First-principles data

formula, symmetry, lab value, method, theoretical direct gap E_g^dir [eV], theoretical density [g/cm3], signed distance to the hull of all other phases (positive above) [meV per atom]
LiBeP, P4/nmm, density = 1.98 g/cm³ (anti-PbFCl type), HSE06, 2.23, 2.02, -131